Calculated properties

Q: What does r²SCAN give for H4NiSm in No. 63?
A: The ΔHf is -0.55 eV per atom.

Task: estimate the HSE result for SeSi in No. 186 (wavelength: 248).
Answer: HSE06 refractive index at 248 nm 3.43 and birefringence at 248 nm from the HSE06 band structure 1.028